compound	space group	functional	result
potassium magnesium chloride (KMgCl₃)	No. 127	r2SCAN + SOC	spin splitting ΔEVB 0.00 meV; valence-band spin-splitting coefficient α 0.00 eV Å; conduction-band spin splitting 0.00 meV; k-linear conduction-band spin-splitting coefficient 0.00 eV Å
C₁₈H₁₇ClN₂O₂	No. 2	r2SCAN + SOC	spin splitting ΔEVB 0.00 meV; valence-band spin-splitting coefficient α 0.00 eV Å; conduction-band spin splitting 0.00 meV; k-linear conduction-band spin-splitting coefficient 0.00 eV Å
RbCsGeF₆	No. 149	r2SCAN + SOC	spin splitting ΔEVB 0.00 meV; conduction-band spin splitting 0.00 meV
C₁₁H₂₂INO₂	No. 4	r2SCAN + SOC	spin splitting ΔEVB 13 meV; valence-band spin-splitting coefficient α 0.08 eV Å; conduction-band spin splitting 0.00 meV
LaNI	C2/m	r2SCAN + SOC	spin splitting ΔEVB 0.00 meV; valence-band spin-splitting coefficient α 0.00 eV Å; conduction-band spin splitting 0.00 meV; k-linear conduction-band spin-splitting coefficient 0.00 eV Å
calcite-type gallium borate	-	r2SCAN + SOC	spin splitting ΔEVB 0.00 meV; valence-band spin-splitting coefficient α 0.00 eV Å; conduction-band spin splitting 0.00 meV; k-linear conduction-band spin-splitting coefficient 0.00 eV Å
PaLi₃I₂Cl₆	No. 12	r2SCAN + SOC	spin splitting ΔEVB 0.00 meV; valence-band spin-splitting coefficient α 0.00 eV Å; conduction-band spin splitting 0.00 meV; k-linear conduction-band spin-splitting coefficient 0.00 eV Å
YRb₃Sb₂O₆	No. 164	r2SCAN + SOC	spin splitting ΔEVB 0.00 meV; valence-band spin-splitting coefficient α 0.00 eV Å; conduction-band spin splitting 0.00 meV; k-linear conduction-band spin-splitting coefficient 0.00 eV Å
C₁₄H₁₃BrN₂O₂S	No. 2	r2SCAN + SOC	spin splitting ΔEVB 0.00 meV; valence-band spin-splitting coefficient α 0.00 eV Å; conduction-band spin splitting 0.00 meV; k-linear conduction-band spin-splitting coefficient 0.00 eV Å
RhTlRb₂Cl₆	No. 225	r2SCAN + SOC	spin splitting ΔEVB 0.00 meV; valence-band spin-splitting coefficient α 0.00 eV Å; conduction-band spin splitting 0.00 meV; k-linear conduction-band spin-splitting coefficient 0.00 eV Å
FrAs₄O₆Br	No. 191	r2SCAN + SOC	spin splitting ΔEVB 0.00 meV; valence-band spin-splitting coefficient α 0.00 eV Å; conduction-band spin splitting 0.00 meV; k-linear conduction-band spin-splitting coefficient 0.00 eV Å
GaLi₃Rb₂S₄	No. 72	r2SCAN + SOC	spin splitting ΔEVB 0.00 meV; valence-band spin-splitting coefficient α 0.00 eV Å; conduction-band spin splitting 0.00 meV; k-linear conduction-band spin-splitting coefficient 0.00 eV Å
In₄BaTe₇	No. 31	r2SCAN + SOC	spin splitting ΔEVB 0.00 meV; valence-band spin-splitting coefficient α 0.10 eV Å; conduction-band spin splitting 23 meV; k-linear conduction-band spin-splitting coefficient 0.28 eV Å
double perovskite LiBa2ReO6	Fm-3m	r2SCAN + SOC	spin splitting ΔEVB 0.00 meV; valence-band spin-splitting coefficient α 0.00 eV Å; conduction-band spin splitting 0.00 meV; k-linear conduction-band spin-splitting coefficient 0.00 eV Å
RhBaH₃	No. 20	r2SCAN + SOC	spin splitting ΔEVB 4 meV; conduction-band spin splitting 0.00 meV
SrHAt	No. 129	r2SCAN + SOC	spin splitting ΔEVB 0.00 meV; valence-band spin-splitting coefficient α 0.00 eV Å; conduction-band spin splitting 0.00 meV; k-linear conduction-band spin-splitting coefficient 0.00 eV Å
C3H9IN6O	P-1	r2SCAN + SOC	spin splitting ΔEVB 0.00 meV; valence-band spin-splitting coefficient α 0.00 eV Å; conduction-band spin splitting 0.00 meV; k-linear conduction-band spin-splitting coefficient 0.00 eV Å
RbClO3	R3m	r2SCAN + SOC	spin splitting ΔEVB 0.00 meV; conduction-band spin splitting 0.00 meV
HfAg₂Na₂Se₄	No. 12	r2SCAN + SOC	spin splitting ΔEVB 0.00 meV; valence-band spin-splitting coefficient α 0.00 eV Å; conduction-band spin splitting 0.00 meV; k-linear conduction-band spin-splitting coefficient 0.00 eV Å
ZnPdF4	I-4	r2SCAN + SOC	spin splitting ΔEVB 4 meV; conduction-band spin splitting 0.00 meV
ThAsO₄F	No. 12	r2SCAN + SOC	spin splitting ΔEVB 0.00 meV; valence-band spin-splitting coefficient α 0.00 eV Å; conduction-band spin splitting 0.00 meV; k-linear conduction-band spin-splitting coefficient 0.00 eV Å
C₁₅H₁₅N₅O₄	No. 2	r2SCAN + SOC	spin splitting ΔEVB 0.00 meV; valence-band spin-splitting coefficient α 0.00 eV Å; conduction-band spin splitting 0.00 meV; k-linear conduction-band spin-splitting coefficient 0.00 eV Å
C₈HKN₄O₂	No. 14	r2SCAN + SOC	spin splitting ΔEVB 0.00 meV; valence-band spin-splitting coefficient α 0.00 eV Å; conduction-band spin splitting 0.00 meV; k-linear conduction-band spin-splitting coefficient 0.00 eV Å
Ag3ClF2	Pmmn	r2SCAN + SOC	spin splitting ΔEVB 0.00 meV; valence-band spin-splitting coefficient α 0.00 eV Å; conduction-band spin splitting 0.00 meV; k-linear conduction-band spin-splitting coefficient 0.00 eV Å